Computed values

1. K2SnSeTe (P21/m): HISS reciprocal of the direction-averaged inverse hole effective mass 0.421 m_e
2. Cd5HgSe4Te2 (No. 156): r2SCAN+rVV10+SOC calculated Eg 0.0 eV